Computed values

formula	system	method	shortest nonbonded distance from adsorbate C to surface W [Å]	largest change in Co-C bond length on adsorption [Å]	largest change in C-C bond length on adsorption [Å]
CoCp2 adsorbed on W(110), with half a layer of O in threefold hollows (2×1)	coverage 0.88 per nm², intact	r2SCAN+rVV10	3.27	-0.081	0.022